Simulation summary

At the OFR2 level, SnGe2C3Si2 (space group P1) shows an energy of mixing from SnGe5Si2 and SnC5Si2 in the I-4 structure of 54.69 meV/atom. According to RPA@r²SCAN, SnGe4CSi2 (space group P1) has an energy of mixing from SnGe5Si2 and SnC5Si2 in the I-4 structure of 63.83 meV/atom.